{"compound": "Ni2Cu3Al3", "space_group": "P-62m", "system": "Zn_Al center, 1 in every 9 substituted", "method": "DFT (PBEsol)", "electronic DOS in a window of about ±0.4 eV centered on the Fermi energy [states/eV per atom]": 0.326}